We ran DFT (r2SCAN) on YNiAl2 (Pnma) and found that its mean Bader charge (Y) is 1.57 e, its mean Bader charge (Ni) is -3.05 e and its mean Bader charge (Al) is 0.74 e.
When YNi3Ga4 (P4/mmm) is calculated with DFT (r2SCAN), the mean Bader charge (Y) is 1.74 e, the mean Bader charge (Ni) is -0.77 e and the mean Bader charge (Ga) is 0.14 e.